Simulation summary

Formula; Case; Method; Remark; Result
RhCl(PF₃)₂···HCl precursor complex on the gas-phase oxidative-addition pathway to RhHCl₂(PF₃)₂; total electron spin 0; r2SCAN-D4//ωB97X-D3(BJ); not checked against measurements; enthalpy relative to the separated reactants at 298 K -77.6 kJ mol⁻¹
gas-phase dissociative ionization e⁻ + Sb(vinyl)Cl2 → Sb(vinyl)Cl + Cl⁺ + 2 e⁻; -; r2SCAN-D4//ωB97X-D3(BJ); not checked against measurements; thermochemical threshold at 0 K 16.35 eV